- one As atom replacing one Si atom 2.5 Å under the Si-terminated (112) face of MoSi<sub>2</sub> in its tetragonal form: rev-vdW-DF2 (remark: this method missed its lab check on pure metals) As-on-Si defect formation energy E<sub>f</sub> (chemical potentials: gas-phase AsH<sub>3</sub> − 3/2 H<sub>2</sub> for As, elemental solid for Si) -0.13 eV, segregation energy relative to the equivalent site 4.4 Å below the surface (negative if this site is favored) 0.09 eV
- single S dopant replacing a host atom 3.7 Å under the Cu(110) surface: RPBE on rescaled rev-vdW-DF2 geometries (remark: the same calculation in rev-vdW-DF2 missed its lab check on pure metals) substitutional formation energy E<sub>f</sub> (μ_S from gaseous H<sub>2</sub>S minus H<sub>2</sub>, μ_Cu from bulk solid Cu) 1.13 eV
- Mg_Al in Al<sub>3</sub>Ti(110) (Al termination, depth 5.4 Å): BEEF-vdW on rescaled rev-vdW-DF2 geometries (remark: the same calculation in rev-vdW-DF2 missed its lab check on pure metals) formation energy of substitutional Mg on the Al site (referenced to the elemental solids) 1.13 eV
- I_Al in Al<sub>3</sub>Ta(110) (Al termination, depth 1.1 Å), optimized geometry has I off its nominal site: rev-vdW-DF2 (remark: this method missed its lab check on pure metals; metastable, as the impurity lies lower away from the site) I_Al defect formation energy with chemical potentials fixed by gas-phase HI minus ½ H<sub>2</sub> for I and the elemental solid for Al 1.59 eV, segregation energy relative to the equivalent site 4.0 Å below the surface (negative if this site is favored) -2.73 eV